InAlNSb (space group R3m) was studied in PET-OMat-S (machine-learned potential) (remark: doubtful: it relaxed to a cell whose proportions differ from the given one's by over 8%), where its mean atomic volume equals 20.2 Å³/atom.